Formula	Symmetry	Case	Theory	Remark	Result	experimental value
InTbS$_2$	R$\bar{3}$m	-	MACE-MPA-0 (machine-learned potential)	-	elastic stiffness coefficient c$_{44}$ 14.79 GPa; Poisson's ratio from the Hill-averaged bulk and shear moduli 0.243; longitudinal sound velocity v$_l$ (polycrystalline) 3.460 km/s; transverse acoustic velocity v$_T$ in polycrystalline form 2.017 km/s; Debye characteristic temperature from elastic data 223.4 K	-
V$_5$Se$_4$	I4/m	-	CHGNet 0.3.0 (machine-learned potential)	-	elastic stiffness coefficient c$_{44}$ 33.49 GPa; Poisson's ratio from the Hill-averaged bulk and shear moduli 0.357; longitudinal sound velocity v$_l$ (polycrystalline) 3.768 km/s; transverse acoustic velocity v$_T$ in polycrystalline form 1.776 km/s; Debye characteristic temperature from elastic data 235.2 K	-
wurtzite indium monoantimonide	-	-	PET-OMat-S+D3(BJ) (machine-learned potential)	-	elastic stiffness coefficient c$_{44}$ 13.54 GPa; Poisson's ratio from the Hill-averaged bulk and shear moduli 0.307; Vickers hardness H$_V$ from an empirical formula 2.519 GPa; longitudinal sound velocity v$_l$ (polycrystalline) 3.274 km/s; transverse acoustic velocity v$_T$ in polycrystalline form 1.728 km/s; Debye characteristic temperature from elastic data 175.6 K	InSb (F-43m): longitudinal speed of sound = 3.8 km/s, transverse speed of sound = 1.91 km/s (293 K); InSb (sphalerite, F-43m): Poisson's ratio = 0.27; InSb (zincblende, F-43m): Knoop hardness = 223 kgf/mm² (300 K), Debye temperature = 200 K (from elastic constants)
Sc5HfMn4	P4/mmm	-	PET-OMat-S (machine-learned potential)	doubtful: it relaxed to a cell whose proportions differ from the given one's by over 8%	elastic stiffness coefficient c$_{44}$ 54.84 GPa; Poisson's ratio from the Hill-averaged bulk and shear moduli 0.217; longitudinal sound velocity v$_l$ (polycrystalline) 3.807 km/s; transverse acoustic velocity v$_T$ in polycrystalline form 2.288 km/s; Debye characteristic temperature from elastic data 284.9 K	-
NbLiS$_3$	R$\bar{3}$	-	MACE-MPA-0 (machine-learned potential)	-	elastic stiffness coefficient c$_{44}$ 14.01 GPa; Poisson's ratio from the Hill-averaged bulk and shear moduli 0.261; longitudinal sound velocity v$_l$ (polycrystalline) 4.068 km/s; transverse acoustic velocity v$_T$ in polycrystalline form 2.314 km/s; Debye characteristic temperature from elastic data 282.2 K	-
InV$_2$Hf	P4/mmm	-	r2SCAN meta-GGA	not the ground state; doubtful	elastic stiffness coefficient c$_{44}$ 88.35 GPa	-
AlInS$_3$	P6$_3$/mmc	-	PET-MAD-S 1.6 (machine-learned potential)	-	elastic stiffness coefficient c$_{44}$ 43.11 GPa; Poisson's ratio from the Hill-averaged bulk and shear moduli 0.332; longitudinal sound velocity v$_l$ (polycrystalline) 5.801 km/s; transverse acoustic velocity v$_T$ in polycrystalline form 2.908 km/s; Debye characteristic temperature from elastic data 353.9 K	-
Fe$_4$MnV	F$\bar{4}$3m	at the lattice parameters of VMoFe$_4$	DFT (PBEsol)	doubtful	elastic stiffness coefficient c$_{44}$ 121.0 GPa; largest on-site spin moment 3.177 μB; Poisson's ratio from the Hill-averaged bulk and shear moduli 0.256; longitudinal sound velocity v$_l$ (polycrystalline) 6.266 km/s; transverse acoustic velocity v$_T$ in polycrystalline form 3.586 km/s; Debye characteristic temperature from elastic data 525.9 K	-
Pd$_4$CrW	P4/mmm	-	PET-OMat-S (machine-learned potential)	not the ground state	elastic stiffness coefficient c$_{44}$ 96.71 GPa; Poisson's ratio from the Hill-averaged bulk and shear moduli 0.289; longitudinal sound velocity v$_l$ (polycrystalline) 4.586 km/s; transverse acoustic velocity v$_T$ in polycrystalline form 2.498 km/s; Debye characteristic temperature from elastic data 337.9 K	-
PbGe$_3$C$_2$	P3m1	-	PET-OMat-S (machine-learned potential)	-	elastic stiffness coefficient c$_{44}$ 44.64 GPa; Poisson's ratio from the Hill-averaged bulk and shear moduli 0.253; longitudinal sound velocity v$_l$ (polycrystalline) 4.447 km/s; transverse acoustic velocity v$_T$ in polycrystalline form 2.558 km/s; Debye characteristic temperature from elastic data 320.4 K	-
CrRuLaSi$_2$	I$\bar{4}$m2	-	PET-OMat-S (machine-learned potential)	-	elastic stiffness coefficient c$_{44}$ 77.86 GPa; Poisson's ratio from the Hill-averaged bulk and shear moduli 0.261; longitudinal sound velocity v$_l$ (polycrystalline) 5.507 km/s; transverse acoustic velocity v$_T$ in polycrystalline form 3.131 km/s; Debye characteristic temperature from elastic data 395.8 K	-
ZnIr$_2$Mn	P4/mmm	-	MACE-MPA-0 (machine-learned potential)	not the ground state	elastic stiffness coefficient c$_{44}$ 114.9 GPa; Poisson's ratio from the Hill-averaged bulk and shear moduli 0.351; longitudinal sound velocity v$_l$ (polycrystalline) 4.293 km/s; transverse acoustic velocity v$_T$ in polycrystalline form 2.058 km/s; Debye characteristic temperature from elastic data 286.6 K	-
ZnHg$_3$STe$_3$	R3m	-	DFT (PBEsol)	-	elastic stiffness coefficient c$_{44}$ 10.83 GPa; Poisson's ratio from the Hill-averaged bulk and shear moduli 0.353; longitudinal sound velocity v$_l$ (polycrystalline) 2.960 km/s; transverse acoustic velocity v$_T$ in polycrystalline form 1.410 km/s; Debye characteristic temperature from elastic data 151.5 K	-
calcium nickel nitride	P4/mmm	-	MACE-MPA-0 (machine-learned potential)	-	elastic stiffness coefficient c$_{44}$ 21.37 GPa; Poisson's ratio from the Hill-averaged bulk and shear moduli 0.282; longitudinal sound velocity v$_l$ (polycrystalline) 6.129 km/s; transverse acoustic velocity v$_T$ in polycrystalline form 3.380 km/s; Debye characteristic temperature from elastic data 455.6 K	-
pseudocubic cadmium indium selenide	-	at the lattice parameters of MgIn$_2$Se$_4$	PET-OMat-S (machine-learned potential)	-	elastic stiffness coefficient c$_{44}$ 19.55 GPa; Poisson's ratio from the Hill-averaged bulk and shear moduli 0.301; longitudinal sound velocity v$_l$ (polycrystalline) 3.117 km/s; transverse acoustic velocity v$_T$ in polycrystalline form 1.663 km/s; Debye characteristic temperature from elastic data 178.9 K	-
Au$_2$KP	I$\bar{4}$2d	-	DFT (PBEsol)	-	elastic stiffness coefficient c$_{44}$ 2.82 GPa	-
La2SnCl2	R-3m	-	PET-OMat-S+D3(BJ) (machine-learned potential)	-	elastic stiffness coefficient c$_{44}$ 12.79 GPa; Poisson's ratio from the Hill-averaged bulk and shear moduli 0.257	-
Mo$_3$Al	Fm$\bar{3}$m	-	DFT (PBEsol)	-	elastic stiffness coefficient c$_{44}$ 100.1 GPa; Poisson's ratio from the Hill-averaged bulk and shear moduli 0.375; longitudinal sound velocity v$_l$ (polycrystalline) 6.037 km/s; transverse acoustic velocity v$_T$ in polycrystalline form 2.698 km/s; Debye characteristic temperature from elastic data 367.0 K	-
Hf$_3$V$_3$GeSi$_2$	P$\bar{6}$2m	-	PET-OMat-S (machine-learned potential)	-	elastic stiffness coefficient c$_{44}$ 55.90 GPa; Poisson's ratio from the Hill-averaged bulk and shear moduli 0.343; longitudinal sound velocity v$_l$ (polycrystalline) 4.860 km/s; transverse acoustic velocity v$_T$ in polycrystalline form 2.374 km/s; Debye characteristic temperature from elastic data 309.9 K	-
CoPtGeSi	P4mm	at the lattice parameters of PtTiGeSi	MACE-MPA-0 (machine-learned potential)	-	elastic stiffness coefficient c$_{44}$ 41.68 GPa; Poisson's ratio from the Hill-averaged bulk and shear moduli 0.369; longitudinal sound velocity v$_l$ (polycrystalline) 3.534 km/s; transverse acoustic velocity v$_T$ in polycrystalline form 1.609 km/s; Debye characteristic temperature from elastic data 217.4 K	-
In2Ga5Bi7	R3m	-	MACE-MPA-0 (machine-learned potential)	-	elastic stiffness coefficient c$_{44}$ 10.66 GPa; Poisson's ratio from the Hill-averaged bulk and shear moduli 0.346; longitudinal sound velocity v$_l$ (polycrystalline) 2.785 km/s; transverse acoustic velocity v$_T$ in polycrystalline form 1.352 km/s; Debye characteristic temperature from elastic data 139.2 K	-
MnBeO$_2$	I$\bar{4}$2d	-	PET-OMat-S (machine-learned potential)	not the ground state	elastic stiffness coefficient c$_{44}$ 83.07 GPa; Poisson's ratio from the Hill-averaged bulk and shear moduli 0.348; longitudinal sound velocity v$_l$ (polycrystalline) 7.307 km/s; transverse acoustic velocity v$_T$ in polycrystalline form 3.526 km/s; Debye characteristic temperature from elastic data 549.4 K	-
RbBrF$_2$	R$\bar{3}$m	-	vdW-DF-cx	-	elastic stiffness coefficient c$_{44}$ -0.37 GPa	-
LiSc4Ir2	R-3m	-	PET-OMat-S (machine-learned potential)	-	elastic stiffness coefficient c$_{44}$ 33.11 GPa; Poisson's ratio from the Hill-averaged bulk and shear moduli 0.386; longitudinal sound velocity v$_l$ (polycrystalline) 4.239 km/s; transverse acoustic velocity v$_T$ in polycrystalline form 1.829 km/s; Debye characteristic temperature from elastic data 229.3 K	-